DFT results

## exchange reaction ScCl3(g) + BH3(g) → ScHCl2(g) + BH2Cl(g)
ωB97X-D3(BJ) results
reaction entropy at 298 K and 1 bar: 25.3 J/(mol K)
zero-point contribution to the reaction enthalpy: -3.4 kJ/mol

## AlMe2(OiPr) adsorbed on bare amorphous InGaZnO4, undissociated, 0.86 molecules/nm²
ωB97M-V//r2SCAN+rVV10 results
remark: not checked against measurements; one small patch, and a learned potential made the glass; counts from the monomer, though the vapour can be largely dimers
adsorption energy (negative if bound): -3.42 eV

## V_O + 2 H near the a-HfO2/a-InGa3Zn2O8 interface, z = 0.2 Å into amorphous HfO2, with z = 0 at interface 1
TASK results
remark: one site in one model; the passivant doesn't stay bonded at the defect; the same calculation in HSE06 missed its lab check
transition level above valence band of amorphous InGa3Zn2O8 (+4/+2): 2.69 eV

## magnesium-doped wurtzite ZnO (50% of cation sites), σ = 0, monodomain, single SQS configuration, Zn24Mg24O48
HSE results
remark: the same calculation in r2SCAN+rVV10 missed its lab check
piezoelectric constant d33: 14.3 pm/V
piezoelectric constant d31: -6.3 pm/V
piezoelectric constant d15: -8.4 pm/V
piezoelectric constant d33,f of a clamped film (along c): 7.64 pm/V